Calculated properties

binary-encounter-Bethe (BEB) theory on G0W0 levels//ωB97X-D3(BJ) gives gaseous InMe(OH) (name: hydroxo(methyl)indium) (remark: not checked against measurements) an energy of the electron-impact ionisation cross-section maximum of 78 eV.

r2SCAN on HSE06 geometries gives Hf on Ga's site next to interstitial O in β-Ga2O3 [C2/m] (charge 0, spin 1/2, on the Ga site with 6 O at a mean 2.00 Å, about C1 symmetry, nucleus: O with 3 Ga at 1.84 to 1.94 Å, 2.2 Å from the atom with the most spin) (remark: this charge is never the stable one; in a test radical the isotropic part was over 25% off the all-electron value) an isotropic ¹⁷O hyperfine constant A_iso of -50.2 MHz and a ¹⁷O anisotropic hfi parameter (A∥ − a)/2 of -25.1 MHz.

r²SCAN predicts that titanium at the [1-10] tilt Σ11 (332) symmetric coincidence-site-lattice grain boundary in FCC Al (Al substitutional site, 3.8 Å off the boundary plane, 1 solute/1.12 nm²) (remark: this method missed its lab check; may depend on the cell's size) has an E_seg vs. substitutional solute in bulk Al (E_seg < 0: segregation favored) of 0.03 eV.

r2SCAN+rVV10 predicts that the reaction O(surface) + 2 HBr(g) → 2 Br(surface) + H2O(g) on initially clean amorphous Al2O3 with 5.4 O atoms per nm² each replaced by 2 Br (A = 1.11 nm² per surface cell) (remark: not checked against measurements; a rebuilt layer, which a real surface needn't reach; one patch of a glass that a learned potential made; the slab may be too thin) has an average reaction energy from zero to this coverage of -0.71 eV and an average reaction energy from 2.7 per nm² to this coverage of 0.04 eV.

r2SCAN+rVV10 with PBEsol's Born charges and ε∞ gives Mg-substituted rocksalt SrO (2 Mg_Sr per 16-f.u. cell) (1 SQS, σ = 0, Cm, apc ≤ bpc ≤ cpc, monodomain, 0 K, clamped lattice) (remark: not checked against measurements) an a-axis relative permittivity between −1 and +1 MV/cm of 36.4, an electric-field-induced polarisation at 1 MV/cm along the stiffer of the ±a directions of 3.09 μC/cm², an energy stored per unit volume at 1 MV/cm along a, in the less easily polarised sense of 1.51 J/cm³, a field-induced polarization along a at 1 MV/cm (softer sense) of 3.18 μC/cm² and an energy storage density at 1 MV/cm along the a axis, in the softer sense of 1.60 J/cm³.

LC-ωPBE-D3(BJ)/SMD//B3LYP-D4 predicts that the aqueous cleavage of the Si-B bond of Si(OH)3-BH3⁻ (a cluster model of boron-doped silicon) by F⁻ (microsolvated by 3 additional H2O, c(etchant) = 1 mol/L, dissociative path) (remark: this method missed its lab check; continuum solvation is poor at so high a charge) has an activation free energy at 25 °C (largest rise from the reactants or any earlier minimum) of 153.7 kJ mol⁻¹ and a log10(k_Eyring/s⁻¹) per bond at 25 °C with 1 mol/L etchant of -14.1.

r2SCAN+rVV10 + transition-state theory with a kT/h prefactor predicts that a Ga DB backed by three N atoms near the interface of SiO2 with the polar faces of Al0.25Ga0.75N (0.6 Å into the Al0.25Ga0.75N from interface 1, the metal face, (0001), of Al0.25Ga0.75N against SiO2, total charge 0, reaction: among the atoms of Ga• + HCl, a step that breaks Ga-Cl, Ga-H, Ga-O and Cl-H and forms Al-Cl and O-H) (remark: one path at one site in one model; a more direct path may be much lower; may include a change elsewhere in the stack; not checked against measurements) has a zero-point-corrected log10 of the reverse reaction rate in s⁻¹ at 125 °C of 2.7 and a zero-point-corrected log10 of the reverse reaction rate in s⁻¹ at 400 °C of 7.1.

rev-vdW-DF2 predicts that H migration toward the surface in a ferromagnetic Ni(111) slab (least strongly bound atom of the H adlayer (14.7 nm⁻², 7 per cell), from its lowest-energy site within 2.15 Å below the surface to its lowest-energy adsorption site, other adatoms remaining on the surface) (remark: not checked against measurements; the saddle leads to a state with another adatom moved) has an overall ΔE‡ (no ZPE correction) of 0.20 eV, a ZPE(TS) − ZPE(IS) of 0.06 eV and a pre-exponential factor k0 of the rate coefficient at 300 °C of 8.2e+12 s⁻¹.

r²SCAN gives W migration by the vacancy mechanism in RhAl [Pm-3m] (on Al's site, paired with a vacancy of Al) a Bader charge of W in the lowest-energy configuration of 1.01 e, a m_W, lowest-energy state of 0 Bohr magnetons, a relaxation volume in the lowest-energy state of -0.4 Å³, a nearest tungsten-rhodium separation in the lowest-energy state of 2.54 Å and a nearest tungsten-aluminum separation in the lowest-energy state of 3.00 Å.

HSE06 (relaxed in HSE06) gives O interstitial in 3:1:1 (In:Ga:Zn) amorphous In-Ga-Zn oxide (where, in charge state 0, a peroxide bond joins an O lying 1.99 Å from Zn and 2.18 Å from In to an O lying 2.15, 2.24 and 2.64 Å from three In atoms, EF at the conduction band bottom, referenced to half the energy of O2) (remark: a learned potential made the glass; not checked against measurements, and a related check on crystals missed; one site in one model; includes a lasting rearrangement of the glass) an energy required to form the defect in charge state -2 of -0.40 eV.

optB88-vdW//rev-vdW-DF2 gives CHOH(ads) on Mo(321) with an initial acetylacetonate coverage of 1.8 per nm² (1.67 nm² cell, acac: acetylacetonate) (remark: the same calculation in rev-vdW-DF2 missed its lab check on clean surfaces; the layer has a lower arrangement that the search missed; the clean surface's cell may differ in width) a change in adsorption energy relative to the clean surface (positive = weaker binding) of 0.04 eV.

HSE06 ΔSCF on r2SCAN geometries gives an In atom (with a share of the trapped electrons; neighbours O at 2.07, 2.11 and 2.15 Å; nearest metal In at 2.94 Å; 3.76 Å from the defect) at an O vacancy holding one H (charge -1; as H on metal; the missing O was bonded to 3 In and 1 Zn; nearest metals In at 1.8 Å, In at 2.3 Å, Zn at 2.7 Å, In at 3.7 Å and In at 3.8 Å) in a-InZnO (In:Zn = 2:1) (remark: not checked against measurements; a learned potential made the glass; it may ionize in a larger cell; metals trap two of the electrons, and in HSE06 such forms are almost never as stable as charge +1; without the cell's charged background, about 0.2 eV higher per unit of positive charge) an In 3d core-level shift (CLS) from the mean In binding energy in the pristine film of -0.69 eV.

harmonic transition-state theory on rev-vdW-DF2 predicts that the reaction Ru(dmpd)2* → Ru(CH3C(CH)CHC(CH2)CH3)(dmpd)* + H* on Ru(0001) precovered with 10.1 H per nm² (1.59 nm² cell, dmpd: 2,4-dimethylpentadienyl) (remark: this method missed its lab check on clean surfaces' barriers; the search may have missed a lower arrangement of the layer; may be too fast, as any rise to the separated fragments isn't counted) has a log10 of the forward rate coefficient in s⁻¹ at 200 °C of 11.1, a log10 of the forward rate coefficient in s⁻¹ at 300 °C of 11.5 and a log10 of the forward rate coefficient in s⁻¹ at 400 °C of 11.8.

ωB97M-V//ωB97X-D3(BJ) gives gaseous Co(SiClF2)(tmeda)Cl (tmeda: tetramethylethylenediamine) a ground-state spin multiplicity of 4.

r2SCAN on r2SCAN+rVV10 geometries predicts that a C atom (bonded to 2 C and N) of intact adsorbed aniline on clean β-Si3N4(10-10) slab (adsorbed at an areal density of 0.76/nm²) (remark: at best metastable, as a reacted form is lower; a bond of the surface opens) has an atoms-in-molecules (AIM) charge on C in the ground state of 0.11 e.

HSE06 predicts that an O vacancy near the interface of HfO2/SiO2 on Si(110) (0.5 Å into the amorphous SiO2 from interface 1, the upper (110) face of Si against SiO2, total charge 0, reaction: Si-Si + HF → Si-F + H-Si) (remark: one path at one site in one model; not checked against measurements) has an Ea,fwd of 0.28 eV, an activation energy for the reverse reaction, Ea,r of 2.53 eV and an EFS − EIS of -2.25 eV.